r2SCAN on r2SCAN+rVV10 geometries predicts that a surface O atom (bonded to H and Ga, and to Ga of the adsorbate; 0.3 Å below the adsorbate-free surface's top heavy atom) beside the adsorbed product of the step O-GaMe2* + H2O → O-GaMe(OH)* + CH4 (earlier: GaMe3 binds at O-H and loses Me as CH4) on hydroxyl-terminated beta-Ga₂O₃ (010) surface carrying 5.8 OH/nm² at terminal sites and 5.8 OH/nm² at bridging sites (θ = 0.73 nm⁻²) (remark: the product may have lower forms) has a Bader charge of O (ground state) of -1.28 e and a Bader charge of O (with the core hole, counting its charge) of -0.82 e.
r2SCAN on r2SCAN+rVV10 geometries gives a surface O atom (bonded to H and 2 Zr, and to Hf of the adsorbate; 0.2 Å above the adsorbate-free surface's top heavy atom) beside the adsorbed product of the step O-Hf(NEtMe)3* + H2O → O-Hf(NEtMe)2(OH)* + HNEtMe (earlier: Hf(NEtMe)4 binds at O-H and loses NEtMe as HNEtMe) on hydroxylated m-ZrO₂(001) at a bridging OH coverage of 7.5 nm⁻² (θ = 0.93 nm⁻²) (remark: the product may have lower forms) a Bader charge of O (ground state) of -1.37 e and a Bader charge of O (with the core hole, counting its charge) of -0.86 e.
DFT-r2SCAN predicts that a complex of a carbon-for-oxygen substitution and a tungsten-for-hafnium substitution in m-HfO₂ (defect charge 0, O site with CN = 3, host d(O–Hf) = 2.04–2.14 Å) has a Bader charge of O (one atom 3.2 Å from the defect's centre, the lower in value of 2 sorts there) of -1.35 e, a Bader charge of O (one atom 3.2 Å from the defect's centre, the higher in value of 2 sorts there) of -1.29 e, a Bader charge of Hf (one atom 3.3 Å from the defect's centre) of 2.65 e, a Bader charge of O (one atom 3.3 Å from the defect's centre) of -1.32 e, a Bader charge of O (one atom 3.4 Å from the defect's centre) of -1.35 e and a Bader charge of O (one atom 3.6 Å from the defect's centre, the lower in value of 2 sorts there) of -1.35 e.
r2SCAN on r2SCAN+rVV10 geometries gives a surface O atom (bonded to W of the adsorbate; 4.6 Å above the adsorbate-free surface's top heavy atom) beside reacted WCl6 (split into Cl5OW (with O from the slab, on Al) and Cl (on Al)) on bare α-Al2O3(0001) (coverage 0.73 per nm²) (remark: other products may be lower; less sure, as electrons probably drifted into a level that the hole pulls down) a Bader charge of O (with the core hole, counting its charge) of -0.47 e.
r2SCAN on r2SCAN+rVV10 geometries predicts that an O atom (in O3Ru; bonded to Ru, and to P of the surface) of reacted RuO4 (split into O3Ru (on In and P) and O (on In and P)) on clean InP(110) (θ = 0.68 nm⁻²) (remark: other products may be lower) has a Bader charge of O (ground state) of -1.28 e, a Bader charge of O (with the core hole, counting its charge) of -0.79 e and an adsorbate's gain of Bader electrons with the core hole (which overstates the charge transfer) of 0.48.
DFT-r2SCAN predicts that Hf on La's site next to Si on La's site in hexagonal La2O3 [P-3m1] (charge +2) has a Bader charge of O (one atom 3.8 Å from the defect's centre) of -1.39 e, a Bader charge of O (one atom 4.4 Å from the defect's centre) of -1.38 e and a Bader charge of La (mean over 2 atoms 5.0 Å from the defect's centre) of 2.10 e.
r2SCAN on r2SCAN+rVV10 geometries gives an O atom (bonded to N, and to Cu of the surface) of intact adsorbed N2O on clean Cu(100) surface (θ = 0.99 nm⁻²) (remark: at best metastable, as a reacted form is lower) a Bader charge of O (ground state) of -0.64 e, a Bader charge of O (with the core hole, counting its charge) of -0.46 e and an adsorbate's gain of Bader electrons with the core hole (which overstates the charge transfer) of 0.73.
DFT-r2SCAN predicts that a complex of an aluminum-for-germanium substitution and a fluorine-for-oxygen substitution in rutile GeO₂ (charge state 0) has a Bader charge of O (one atom 1.9 Å from the defect's centre) of -1.38 e, a Bader charge of O (mean over 2 atoms 2.1 Å from the defect's centre) of -1.37 e, a Bader charge of O (one atom 2.2 Å from the defect's centre) of -1.39 e, a Bader charge of Ge (one atom 2.3 Å from the defect's centre) of 2.59 e, a Bader charge of O (one atom 2.8 Å from the defect's centre) of -1.40 e and a Bader charge of Ge (one atom 2.8 Å from the defect's centre) of 2.58 e.
r2SCAN on r2SCAN+rVV10 geometries predicts that a surface O atom (bonded to 2 Sn, and to Sn of the adsorbate; 0.7 Å below the adsorbate-free surface's top heavy atom) beside the adsorbed product of the step O-H* + O-Sn(NMe2)3* → (O)2Sn(NMe2)2* + HNMe2 (earlier: Sn(NMe2)4 binds at O-H and loses NMe2 as HNMe2) on rutile SnO₂(110) bearing terminal and bridging OH at 4.7 and 4.7 nm⁻² respectively (θ = 0.78 nm⁻²) (remark: the product may have lower forms) has a Bader charge of O (ground state) of -1.29 e and a Bader charge of O (with the core hole, counting its charge) of -0.80 e.
r2SCAN on r2SCAN+rVV10 geometries gives an O atom (bonded to N, and to W of the surface) of intact adsorbed N2O on clean W(110) surface (θ = 0.88 nm⁻²) (remark: at best metastable, as a reacted form is lower) a Bader charge of O (ground state) of -0.66 e, a Bader charge of O (with the core hole, counting its charge) of -0.47 e and an adsorbate's gain of Bader electrons with the core hole (which overstates the charge transfer) of 0.78.
DFT-r2SCAN predicts that C on O's site next to La on Zr's site in HfZrO4 [Pc] (polar orthorhombic phase, Hf and Zr in alternate (001) planes, charge +1, on the O site with 2 Hf at 2.13 to 2.25 Å and 2 Zr at 2.13 to 2.26 Å) has a Bader charge of O (one atom 2.4 Å from the defect's centre, the lower in value of 2 sorts there) of -1.33 e, a Bader charge of O (one atom 2.4 Å from the defect's centre, the higher in value of 2 sorts there) of -1.20 e, a Bader charge of O (one atom 2.5 Å from the defect's centre) of -1.32 e, a Bader charge of O (mean over 2 atoms 2.7 Å from the defect's centre, the lower in value of 2 sorts there) of -1.33 e, a Bader charge of O (one atom 2.7 Å from the defect's centre, the higher in value of 2 sorts there) of -1.23 e and a Bader charge of Hf (one atom 2.7 Å from the defect's centre) of 2.52 e.
DFT-r2SCAN predicts that a complex of a boron-for-magnesium substitution and the magnesium vacancy in Mg1 O1 [Fm-3m] (charge state -1) has a Bader charge of O (mean over 2 atoms 3.6 Å from the defect's centre) of -1.64 e, a Bader charge of Mg (mean over 2 atoms 4.1 Å from the defect's centre) of 1.67 e, a Bader charge of Mg (one atom 4.3 Å from the defect's centre) of 1.66 e and a Bader charge of Mg (one atom 4.6 Å from the defect's centre) of 1.67 e.
DFT-r2SCAN predicts that an added oxygen atom in amorphous Ti₃₈B₂₅N₃₇ (1.91, 1.94, 2.05 and 2.07 Å from four nearby titanium atoms, at one cell's lowest-energy site) (remark: a learned potential made the glass) has a Bader charge of O of -1.29 e, a rough partial volume of O of 4.5 Å³ and a largest displacement of a host atom (one of Ti) of 0.14 Å.
r2SCAN on r2SCAN+rVV10 geometries predicts that an O atom (bonded to 2 Si of the surface) of reacted N2O (split into N2 (with no bond to the surface) and O (on Si)) on Si(100)-(2×1) with one NH₂ and one H coadsorbed on each dimer in a non-alternating arrangement along the row (θ = 0.85 nm⁻²) (remark: other products may be lower) has a Bader charge of O (ground state) of -1.63 e, a Bader charge of O (with the core hole, counting its charge) of -0.96 e and an adsorbate's gain of Bader electrons with the core hole (which overstates the charge transfer) of 0.32.
r2SCAN on r2SCAN+rVV10 geometries gives an O atom (in OH; bonded to H, and to C of the surface; accepting an H bond from O, donating an H bond to O) of reacted H2O (split into CH4O (with CH3 from the slab, with no bond to the surface) and H (on O)) on α-cristobalite SiO2(101) with 4.9 OCH3 per nm² (coverage 0.61 per nm²) (remark: other products may be lower) a Bader charge of O (ground state) of -1.19 e, a Bader charge of O (with the core hole, counting its charge) of -0.71 e and an adsorbate's gain of Bader electrons with the core hole (which overstates the charge transfer) of 0.35.
r2SCAN on r2SCAN+rVV10 geometries gives a surface O atom (bonded to H, and to Zr of the adsorbate; donating an H bond to Cl; level with the adsorbate-free surface's top heavy atom) beside reacted ZrCl4 (split into Cl3HOZr (with OH from the slab, on O) and Cl (on Ge)) on Ge(100)-(2×1), with one OH and one H on each dimer, and every OH on the same side of the row (coverage 0.78 per nm²) (remark: other products may be lower) a Bader charge of O (ground state) of -1.28 e and a Bader charge of O (with the core hole, counting its charge) of -0.82 e.